SiSe2 (Ibam, no. 72), under an applied pressure of 8 GPa by TASK => theoretical energy band gap 2.22 eV; vs experiment: SiSe2 (phase not stated) at ambient pressure: band gap 2.4 eV